Within LDA, cubic Na2Zn3Te4 (P-43m) is found to have a hole effective mass (harmonic mean over directions) of 0.237 m_0, a Hill-averaged shear modulus GH of 7.97 GPa, a VRH-averaged elastic modulus E of 22.35 GPa, an elastic stiffness coefficient c11 of 52.80 GPa and an elastic stiffness coefficient c12 of 30.43 GPa.